Computed values

We ran DFT-HSE06 on hexagonal Bi2Si3O9 (space group P6_3/m, no. 176) and found that its calculated minimum vertical gap between the valence and conduction bands is 5.09 eV.
When Ge on the Mg site in tetragonal MgCdGe2As4 (space group I-4, no. 82) is calculated with the study of a defect (r2SCAN+rVV10, against HSE06's band edges), the ΔE_f of the defect at midgap under optimal growth conditions for its formation is 1.00 eV.
We ran DFT-r2SCAN on cubic intermetallic Mn2VAl (space group Fm-3m, no. 225) and found that its atomic volume is 13.9 Å^3/atom.
When tetragonal intermetallic DyCr4Al8 (space group I4/mmm, no. 139) is calculated with r2SCAN+rVV10, the shear elastic modulus is 88 GPa and the modulus of elasticity is 205 GPa.